Computed values

tetragonal Sr4Cd4SiGe3 [I4mm] by PBEsol → calculated band gap 0.00 eV
FeCo3B2 [Fmm2] by SCAN → magnetization M 1.09 μB per atom
orthorhombic NbMo2 [Cmmm] by PET-OMAD-S (machine-learned potential) → frequency of the lowest Γ-point optical mode (negative values denote imaginary frequencies) 138.8 cm-1
L10 MnPd [P4/mmm], uniaxial strain ε = -0.75% along [110] by PBEsol → DOS within ~0.4 eV of EF 0.544 states/eV per atom, maximum zone-centre vibrational frequency of the computational cell 221.4 cm-1, largest local magnetic moment (spin contribution) 3.835 Bohr magnetons, strain energy 0.519 meV atom⁻¹, axial stress under uniaxial loading (tensile positive) -1.353 GPa; vs measured: unstrained MnPd (CuAuI type, P4/mmm): ordered moment = 4.4 μB (for Mn, 298 K, neutron diffraction)